DFT results

polar orthorhombic (Pca21) ZrO2 with Sc on 3.12% of the cation sites and Nb on 3.12% of the cation sites, stress-free, one quasi-random Zr30ScNbO64 cell / r2SCAN+rVV10 / effective number of nearest neighbors of Sc: 6.7 / average bond distance of Sc to its bonded neighbors: 2.163 Å / effective number of nearest neighbors of Zr: 6.7 / average bond distance of Zr to its bonded neighbors: 2.145 Å / effective number of nearest neighbors of Nb: 6.4 / average bond distance of Nb to its bonded neighbors: 2.042 Å